Task: estimate the MACE-MPA-0 (machine-learned potential) result for TaP (space group P6$_{3}$/mmc, #194) (at 5 GPa).
Answer: lowest ω$_{opt}$(Γ) (< 0 if imaginary) 103.7 cm⁻¹

Q: What does r2SCAN give for Zn$_{5}$C$_{2}$Te (space group P-62m, #189) (-3% biaxial strain in the (0001) plane)?
A: The lowest ω$_{opt}$(Γ) (< 0 if imaginary) is 58.83 cm⁻¹.

Task: estimate the PET-OMat-S (machine-learned potential) result for CaHfPt$_{10}$ (space group P6/mmm, #191).
Answer: lowest ω$_{opt}$(Γ) (< 0 if imaginary) -51.63 cm⁻¹

Task: estimate the r2SCAN+rVV10 result for ordered PbS$_{0.5}$Se$_{0.5}$ (space group P4/nmm, #129) (remark: doubtful).
Answer: lowest ω$_{opt}$(Γ) (< 0 if imaginary) 13.46 cm⁻¹

Task: estimate the WC result for alpha-quartz SiO$_{2}$ (space group P3$_{2}$21, #154).
Answer: lowest ω$_{opt}$(Γ) (< 0 if imaginary) 125.0 cm⁻¹

Q: What does MACE-MPA-0+D3(BJ) (machine-learned potential) give for ordered Sn$_{0.5}$Si$_{0.5}$O$_{2}$ (space group P6$_{3}$mc, #186)?
A: The lowest ω$_{opt}$(Γ) (< 0 if imaginary) is -140.8 cm⁻¹.

Q: What does PBE give for InAuS$_{3}$ (space group C2/c, #15)?
A: The lowest ω$_{opt}$(Γ) (< 0 if imaginary) is 35.90 cm⁻¹.

Task: estimate the Stillinger-Weber (force field) result for ordered Hg$_{0.5}$Zn$_{0.5}$S (space group R3m, #160) (+1% biaxial strain in the (0001) plane).
Answer: lowest ω$_{opt}$(Γ) (< 0 if imaginary) 76.54 cm⁻¹

Task: estimate the LDA result for TiCo$_{2}$Bi (space group Fm-3m, #225) (on the lattice of TiCo2Sn).
Answer: lowest ω$_{opt}$(Γ) (< 0 if imaginary) -58.40 cm⁻¹

Q: What does PET-OMAD-S (machine-learned potential) give for NbP (space group I4$_{1}$md, #109) (+0.8% biaxial strain in the (001) plane)?
A: The lowest ω$_{opt}$(Γ) (< 0 if imaginary) is 168.9 cm⁻¹.

Q: What does PBE give for CsKPtF$_{6}$ (space group F-43m, #216) (remark: doubtful)?
A: The lowest ω$_{opt}$(Γ) (< 0 if imaginary) is -55.12 cm⁻¹.

Q: What does MACE-MPA-0 (machine-learned potential) give for PbGa$_{2}$ZrO$_{6}$ (space group R32, #155)?
A: The lowest ω$_{opt}$(Γ) (< 0 if imaginary) is -259.7 cm⁻¹.

Task: estimate the PBEsol result for BaSr$_{2}$Zr$_{3}$O$_{9}$ (space group P4/mmm, #123).
Answer: lowest ω$_{opt}$(Γ) (< 0 if imaginary) -64.17 cm⁻¹

Q: What does MACE-MPA-0 (machine-learned potential) give for Li$_{2}$MgPb (space group P6$_{3}$/mmc, #194)?
A: The lowest ω$_{opt}$(Γ) (< 0 if imaginary) is -84.18 cm⁻¹.

Q: What does PET-OMat-S (machine-learned potential) give for CeNi$_{4}$Cd (space group F-43m, #216)?
A: The lowest ω$_{opt}$(Γ) (< 0 if imaginary) is 107.0 cm⁻¹.

Q: What does PET-MAD-S 1.6 (machine-learned potential) give for ordered Hf$_{0.5}$Ti$_{0.5}$N (space group C2/m, #12)?
A: The lowest ω$_{opt}$(Γ) (< 0 if imaginary) is 123.3 cm⁻¹.